According to r2SCAN, a neutral O vacancy in Ti2SnO6 in P42/mnm (O-rich) has a formation energy of 4.12 eV. At the r2SCAN level, W4Nb5CsSi18N36 in Amm2 (remark: the magnetic order is undecided) shows a largest atomic moment of 0.20 μB, a magnetisation of 0.02 T, a size of the spin polarisation at Fermi level of 17 % and a lead of parallel spins over the best other order of 0.0 meV per magnetic atom.